Q: What does hybrid DFT (HSE06) give for the (001) facet of Nb-W compound Nb₂W (space group I4/mmm) (film thickness 9.7 Å) (remark: doubtful: it includes the strain energy of another functional's geometry)?
A: The surface formation energy is 2.7 J/m2.

Q: What does PET-OMat-S (machine-learned potential) give for the (110) surface of TaCo4Al5 (space group P4/mmm) (6.0 Å film)?
A: The surface formation energy is 2.1 J/m2.